Ni8RhGa (Cmmm) by PBEsol -> elastic shear modulus 94 GPa, Young modulus 247 GPa
LuCu3O6 (C2/m) by r2SCAN+U+rVV10 -> elastic shear modulus 55 GPa, Young modulus 146 GPa
ScTe3 (P2_1/m) by r2SCAN+D4 -> elastic shear modulus 14 GPa, Young modulus 36 GPa
ZnGa3As3Te (R3m) by r2SCAN+rVV10 -> elastic shear modulus 39 GPa, Young modulus 99 GPa